Calculated properties

[transition-state theory on optB88-vdW//r²SCAN+rVV10] β-Si3N4(0001) with 6.0 OH/nm² and 6.0 NH/nm², reaction Ru(tmm)(CO)3 → Ru(tmm)(CO)2* + CO (Ru(tmm)(CO)3 = tricarbonyl(trimethylenemethane)ruthenium) at a full inhibitor layer of (dimethylamino)trimethylsilane (bound by SiMe3(NMe2) + H* → SiC3H9* + C2H7N; 2.0 per nm²), 1.50 nm² supercell, gas pressure 10 Pa (remark: not checked against measurements; a higher saddle may lie on the way; an unconfirmed saddle; the slab has a lower form; with estimated vibrations): activation energy of the reaction from the adsorbed state, from the local Arrhenius slope at 250 °C = 2.92 eV, lg(k/s⁻¹) for the reaction starting from the adsorbed state, 250 °C = -14.6, base-10 logarithm of the reverse rate coefficient in s⁻¹ at 250 °C = 8.9, log10 of the reaction probability at 250 °C = -27.9
[DFT (r2SCAN)] non-crystalline InGaZnO4, O atom (bonded to 4 In; 3.65 Å from the defect) at interstitial H (charge +1; as a hydroxyl; nearest metals Zn at 2.4 Å, In at 2.7 Å, In at 2.9 Å, Zn at 2.9 Å and In at 2.9 Å) (remark: not checked against measurements; a learned potential made the glass; includes a lasting rearrangement of the glass; without the cell's charged background, about 0.2 eV higher per unit of positive charge; with the core hole its sign may differ): O 1s binding energy shift in the initial-state approximation, relative to the O mean in the pristine film = -0.45 eV, initial-state O 1s core-level shift (CLS) from the same atom's binding energy in the pristine structure = -0.09 eV
[transition-state theory on HSE06-D3(BJ)//r²SCAN+rVV10] amorphous HfO2 surface with an OH density of 6.7 nm⁻², reaction O-H* + HfCp2Me2 → O-Hf(C5H5)Me2* + CpH (HfCp2Me2 = bis(cyclopentadienyl)dimethylhafnium) at a full inhibitor layer of acetic acid (bound by AcOH + OH* → C2H3O2* + H2O; 6.7 per nm²), less one molecule per cell,, 1.19 nm² supercell, gas pressure 10 Pa (remark: not checked against measurements; a surface atom is drawn up, over an unknown barrier; from a constrained structure, not a true saddle; one patch of a glass that a learned potential made; with estimated vibrations): lg(k/s⁻¹) for the reaction starting from the adsorbed state, 250 °C = -15.0
[r²SCAN+rVV10] one Ir atom on free-standing monolayer 1H-MoS2 with two S vacancies, one in each face and as close as they can be, at 4% biaxial tension (remark: this method missed its lab check): maximum binding energy over all sites, relative to the free atom (positive = bound) = 7.06 eV, E_TS (through-sheet penetration, free atom = 0) = -6.59 eV, energy relative to bulk Ir at its deepest site = 0.53 eV, energy relative to bulk Ir at the transition state for passing through = 1.00 eV, most favourable site energy, adatom on the perfect sheet taken as zero = -3.60 eV, energy of the penetration transition state referenced to the adatom on the pristine sheet = -3.13 eV
[r²SCAN+rVV10] Ir adatom on suspended graphene with a double vacancy in which 4 of the edge carbons are substituted by O, at the relaxed adatom position: Q_B(Ir) = 0.03 e, Hirshfeld spin moment of Ir = 1.37 Bohr magnetons, M_tot = 1 Bohr magnetons, minimum Ir–C distance = 2.00 Å
[scalar-relativistic r²SCAN] isolated neutral Fe–Zr diatomic system, lowest-lying state found, central collision (b = 0), energy in the centre-of-mass frame (remark: not checked against measurements; r2SCAN's free Zr atom has a configuration that isn't the lowest in CCSD(T)): r_min at 1 eV = 1.511 Å, r_min at 3 eV = 1.459 Å, r_min at 10 eV = 1.349 Å, r_min at 30 eV = 1.197 Å, r_min at 100 eV = 0.988 Å
[PBEsol on r²SCAN geometries] WSi2 (space group I4/mmm), Sn migration by the vacancy mechanism, on Si's site, paired with a vacancy of Si (remark: the same calculation in r2SCAN missed its lab check; may not be converged with the cell's size): Q at fixed vacancy concentration = 0.39 eV
[DFT (PBEsol)] Bi2Pt3S2 (space group I213), relaxed using the r2SCAN functional: ρ₀λ figure of merit in the constant-mean-free-path approximation = 36.3 ×10⁻¹⁶ Ω m²
[DFT (r2SCAN)] TiN (space group Fm-3m), uniaxial strain ε_zz, z ⊥ (110), ε_xx = ε_yy = ε_xy = 0 (remark: run without spin, though a magnetic state lies lower at the highest stress; past the first instability in r2SCAN): in-plane normal stress in the [001] direction at the highest stress (tensile positive, compressive negative) = 36.2 GPa, in-plane normal stress perpendicular to [001] at maximum stress (tension positive) = 15.3 GPa, shortest Ti–N bond length at peak stress among bonds present in the unstrained crystal = 2.12 Å, largest separation of initially neighbouring titanium and nitrogen atoms at the highest stress reached = 2.45 Å
[CCSD(T)//ωB97X-D3(BJ)] gas-phase ion-pair formation e⁻ + InH2(OiPr) → InH(OiPr)⁺ + H⁻ + e⁻ (remark: not checked against measurements): 0 K thermochemical threshold energy = 8.95 eV
[r²SCAN+rVV10] GaN(0001) (0.75 ML OH and 0.25 ML H2O filling the Ga top sites) + 5.7 HF adsorbed per nm², 1.05 nm² surface cell (remark: a rebuilt layer, which a real surface needn't reach; from a provisional projection; the polar slab has an unscreened field; the starting surface has a lower form): initial-state average ICOHP of the back bonds to Ga left unbroken, for surface N that gains 1 added H neighbors = -5.79 eV, ⟨ICOHP⟩ of intact N–Ga backbonds, after modification, surface N with 1 added H = -5.66 eV
[scalar-relativistic MP2] isolated neutral Ni–Hf diatomic system, lowest-lying state found, central collision (b = 0), energy in the centre-of-mass frame (remark: not checked against measurements; less sure, as one determinant describes the pair poorly): r_min at 300 eV = 0.843 Å
[LAK on r²SCAN geometries] amorphous In-Ga mixed oxide with a molar In-to-Ga ratio of 2:1, O atom (bonded to 3 In; 3.10 Å from the defect) at an O vacancy holding two H (charge 0; as two H on metals; the missing O was bonded to 4 In; nearest metals In at 2.1 Å, In at 2.2 Å, In at 2.6 Å, In at 2.6 Å and In at 3.5 Å) (remark: such values missed their lab check; a learned potential made the glass): ¹⁷O C_Q = 4.44 MHz
[transition-state theory on r²SCAN+rVV10] amorphous TiO2 surface with an OH density of 4.1 nm⁻², HfCl4 adsorbed on a full inhibitor layer of aniline (bound by aniline + OH* → C6H6N* + H2O; 2.7 per nm²), 1.46 nm² supercell, gas pressure 10 Pa (remark: not checked against measurements; one patch of a glass that a learned potential made; with estimated vibrations): log10(equilibrium coverage) of the molecularly adsorbed species at 250 °C, as a fraction of sites and with reactions neglected = 0.0
[RPBE on rescaled rev-vdW-DF2 geometries] one W atom filling a single Rh vacancy 0.2 Å beneath the Al/Rh-terminated (110) facet of RhAl (remark: the same calculation in rev-vdW-DF2 missed its lab check on pure metals): E_f(W_Rh) with respect to solid W and Rh = 3.54 eV, ΔE_seg (this site minus the equivalent site at 4.3 Å depth) = 0.15 eV
[HSE06-D3(BJ)//r²SCAN+rVV10] crystalline GaF3 (space group R-3c), etch reaction GaF3(s) + CH3OH(g) → GaF2(OCH3)(g) + HF(g) (remark: only r2SCAN+rVV10 has a lab check's verdict): total reaction energy per atom removed = 2.73 eV
[scalar-relativistic r²SCAN] isolated neutral C–Si diatomic system, lowest-energy spin-unrestricted solution found (remark: spin-contaminated, so the true ground state's may differ): net number of unpaired electrons at 1.2 Å = 0.00, net number of unpaired electrons at 1.3 Å = 0.00
[PBE0-D3(BJ)//ωB97X-D3(BJ)] gas-phase abstraction Ru(chd)(CO)3 + CH3 → Ru(cyclo[CH2CHCHCHCHCH])(CO)3 + CH4, chd: 1,3-cyclohexadiene (remark: the same calculation in ωB97M-V missed its lab check on transition metals' reaction enthalpies): enthalpy change of the reaction at 298 K = -73.6 kJ mol⁻¹
[hybrid DFT (HSE06)] V_O near the a-Al2O3/a-SiO2 interface, a-SiO2 side, 1.7 Å from interface 1, site with 2 Si nearest neighbors (remark: one site in one model; not converged with the cell's size; this method missed its lab check; includes rebonding): ΔQ (+2/0) = 16.6 amu^½ Å
[PBE0-D3(BJ)//ωB97X-D3(BJ)] dissociative electron capture by AlS to give Al + S⁻ in the gas phase (remark: not checked against measurements): 0 K thermochemical threshold energy = 2.12 eV
[r²SCAN+rVV10] a free-standing (001) film of 6 cation layers cut from antipolar orthorhombic (Pbca) ZrO2, indexed on a 10.1 × 5.3 × 5.1 Å cell, with 5 H2O taken up on each face per 53 Å² cell (remark: not checked against measurements; some molecules are loosely bound and turn easily; sensitive to the arrangement of H): effective CN in cation plane 1, counted from the surface of higher vacuum energy = 6.9, effective CN in cation plane 2, counted from the surface of higher vacuum energy = 6.8, effective CN in cation plane 3, counted from the surface of higher vacuum energy = 6.8, effective CN in cation plane 4, counted from the surface of higher vacuum energy = 6.8, effective CN in cation plane 5, counted from the surface of higher vacuum energy = 6.8, effective CN in cation plane 6, counted from the surface of higher vacuum energy = 6.7
[BEEF-vdW on rescaled rev-vdW-DF2 geometries] one Ag atom filling a single Ni vacancy 0.7 Å beneath the Si-terminated (111) facet of NiSi2, Ag displaced from the lattice site after relaxation (remark: the same calculation in rev-vdW-DF2 missed its lab check on pure metals): energy to replace one nickel atom with silver, using solid silver and ferromagnetic solid nickel as reservoirs = 2.09 eV
[r²SCAN ΔSCF on r²SCAN+rVV10 geometries] Mo(110), with half a layer of O in threefold hollows (2×1), surface O atom (bonded to 3 Mo, and to Sn of the adsorbate; 0.1 Å above the adsorbate-free surface's top heavy atom; one of 2 alike) beside intact adsorbed Sn(NMe2)4, coverage 0.89 per nm² (remark: its lab check passed, but had no case like this): BE(O 1s) relative to the Fermi edge with single-line experimental calibration = 530.51 eV
[rev-vdW-DF2//r²SCAN+rVV10] initially bare α-quartz SiO2(0001), closed by siloxane bridges, after adsorbing 7.0 HBr per nm², reaction HBr(g) → HBr(surface, split or whole), 1.44 nm² cell (remark: not checked against measurements; a rebuilt layer, which a real surface needn't reach): average reaction energy from zero to this coverage = -0.47 eV, mean ΔE_rxn from 4.9 nm⁻² up to this coverage = 0.07 eV